Computed values

baddeleyite-type hafnium oxide, Co in an interstitial position, charge +3, spin 1, about Ci symmetry, nucleus: Hf with 7 O at 2.02 to 2.22 Å and 1 Co at 2.59 Å, 2.59 Å from the atom with the most spin, mean of 2 alike
functional: r2SCAN on HSE06 geometries
remark: hardly checked against measurements for such a metal; the isotropic part lacks core polarization
isotropic ¹⁷⁷Hf hyperfine coupling a: -1.96 MHz
axial ¹⁷⁷Hf hyperfine coupling b (A∥ = a + 2b): 0.27 MHz